{"formula": "bare (001) surface of the monoclinic polymorph of ZrO₂", "case": "ordered monolayer of the sulfonic acid C8H18O3S (R-SO3H → RSO3* + H*, R = octyl, H* on a surface anion), 2.48 molecules/nm², 2 per cell", "xc": "rev-vdW-DF2", "remark": "this kind of calculation missed its lab check; such tilts were far too large; includes a rearrangement of the surface", "mean tilt of the tails from the surface normal [degrees]": 63}
{"formula": "uncoated rutile-phase GeO₂(110)", "case": "ordered monolayer of the phosphonic acid C4H11O3P (R-PO(OH)2 → RPO3H* + H*, R = butyl, H* on a surface anion), 3.74 molecules/nm², 2 per cell", "xc": "rev-vdW-DF2", "remark": "this kind of calculation missed its lab check; sensitive to the slab's thickness; such tilts were far too large; a proton has passed between the heads, so the equation gives their average form", "mean tilt of the tails from the surface normal [degrees]": 33.5}